Q: What does DFT (r2SCAN) give for Cl_O in amorphous In-Zn oxide (In:Zn = 1:3) (O site, pre-defect nearest-neighbor distances 2.08 Å (In), 2.11 Å (In), 2.15 Å (Zn), 2.35 Å (In)) (remark: a learned potential made the glass; not checked against measurements; one site in one model; includes a lasting rearrangement of the glass)?
A: The O vacancy filling energy relative to ½Cl<sub>2</sub> (q = 0 empty, q = +1 filled, E<sub>F</sub> at the CBM, negative if exothermic) is -1.85 eV and the O vacancy filling energy relative to ½Cl<sub>2</sub> (q = +2 empty, q = +1 filled, E<sub>F</sub> at the CBM, negative if exothermic) is -0.89 eV.